First-principles data

At the DFT-PBEsol level, TiNbMo$_{2}$ intermetallic in P2/m shows a mean distance from the Ti site to its 8 nearest neighbours of 2.741 Å.